Computed values

crystal & space group & functional & calculated direct bandgap E$_{g}$,dir (G0W0 with SOC) [eV] & calculated minimum direct gap minus fundamental gap from G0W0 with spin-orbit coupling [eV] \\
\hline
Cs$_{7}$I$_{3}$O$_{2}$ & #65 & G0W0 from r²SCAN (with r²SCAN's spin-orbit coupling added) & 2.56 & 0.00 \\